First-principles data

[r2SCAN+rVV10] AuIrTe₄ (space group P2/m), iridium-193 Mössbauer spectra: quadrupole splitting ΔEQ of Ir = 1.22 mm/s, Vzz(Ir) = 7.77 ×10²¹ V/m², Ir quadrupolar asymmetry parameter ηQ = 0.30
[r2SCAN with HSE06 band edges] barium metaniobate (BaNb₂O₆) (space group Pbam), K_Ba center, in the growth that favours it most: defect formation energy at mid-gap = 0.24 eV
[r2SCAN+SOC] Sr₅Bi₂Te₂S₆ (space group P3̄m1), CB electrons (remark: The undoped crystal's own electrons and holes change the coefficient by 10 μV/K or more up to 10¹⁸ per cm³ at 600 K and up to 10¹⁸ at 900 K, and the second set's often at heavier doping and lower temperature too. Those values hang on the gap, and on giving electrons and holes the same relaxation time. r2SCAN usually makes a gap too narrow. HSE06 gives these bands a gap of 0.61 eV): maximum PF/τ at 900 K with a Seebeck coefficient of at least 100 μV/K in magnitude = 5.3 ×10¹⁰ W/(m K² s)
[r²SCAN] Sr2Ag3AuGa4 (space group P-4m2): Vzz(Au) = 5.92 ×10²¹ V/m², Au quadrupolar asymmetry parameter ηQ = 0.00
[HSE] RbCu₄F₈ (space group C2/m): calculated E_gap = 0.2 eV
[r2SCAN+rVV10] CaBiF₆ (space group C2/m): net magnetic moment μ = 0.0 μ_B/atom
[HSE] Zr₁₈.₁₈Al₁₈.₁₈O₆₃.₆₄ glass (at.%), Cuᵢ center (remark: this method missed its lab check; a learned potential made the glass; often inside a band): SD of vertical charge transition level from E_VBM across defect sites (q: +2 → +3) = 0.15 eV
[r2SCAN with HSE06 band edges] Gd2S3-type yttrium sesquioxide, Ca_Y center, site 4c at 0.18 0.25 0.2, in the growth that favours it most: defect formation energy at mid-gap = -0.02 eV
[r2SCAN with HSE06 band edges] Ba₂ZnO₃ (space group C2/c), Li_Zn center, in the growth that favours it most: defect formation energy at mid-gap = -0.50 eV
[r2SCAN+SOC] Cd5Te4S (space group R3m), holes (remark: The undoped crystal's own electrons and holes change the coefficient by 10 μV/K or more up to 10¹⁸ per cm³ at 600 K and up to 10¹⁹ at 900 K, and the second set's often at heavier doping and lower temperature too. Those values hang on the gap, and on giving electrons and holes the same relaxation time. r2SCAN usually makes a gap too narrow. HSE06 gives these bands a gap of 0.84 eV): (PF/τ)_max (300 K) = 2.9 ×10¹⁰ W/(m K² s)
[r2SCAN+rVV10 with HSE06 band edges] MgGeAs₂ (110) contacted by NiS (112̄0) (remark: this method failed a lab check: a barrier's change between two metals on one substrate): n-type barrier height = 0.92 eV, p-type barrier height = 0.59 eV
[r²SCAN] CaAu (space group Pnma): magnitude of CQ(Au) = 174 MHz, frequency of the uppermost Au NQR line = 92.7 MHz
[GW (G₀W₀@r2SCAN)] wurtzstannite copper zinc tin sulphide: calculated Eg^dir = 1.12 eV, bandgap calculated with spin–orbit coupling (SOC) = 1.12 eV, calculated lowest direct bandgap including spin-orbit interaction = 1.12 eV
[r2SCAN+rVV10] Sb (0001)/BaO-ended BaZrO₃ (001) (cubic perovskite structure) stack: interface spacing = 3.33 Å
[r²SCAN] Y₃Mg₃Ag₂Au (space group P6̄2m), gold-197 Mössbauer spectra: quadrupole splitting ΔEQ of Au = 0.28 mm/s, Vzz(Au) = 2.68 ×10²¹ V/m², Au quadrupolar asymmetry parameter ηQ = 0.00
[HSE] BiMgF₆ (space group R3̄): calculated E_gap = 1.3 eV